[revPBE0+SOC] Ba2Ca4HfO8 [I4/mmm, #139] (remark: doubtful: the cell and its end members may not have kept one structure): energy of mixing from Ba6HfO8 and Ca6HfO8 in the Fm-3m structure = 134.4 meV/atom